{"compound": "SnSiO4", "space_group": "Cmmm", "system": "F substituting for O (next to 2 Si), under +1% of biaxial strain in the (001) plane ({001} on the underlying tetragonal axes), 25% F", "method": "DFT (PBEsol)", "calculated largest energy gap near the Fermi level [eV]": 0.830, "calculated E_LUMO − E_HOMO [eV]": 0.000}
{"compound": "ordered InAs₀.₂₅P₀.₇₅", "space_group": "P4̄3m", "method": "RPBE", "calculated largest energy gap near the Fermi level [eV]": 0.305, "calculated E_LUMO − E_HOMO [eV]": 0.305}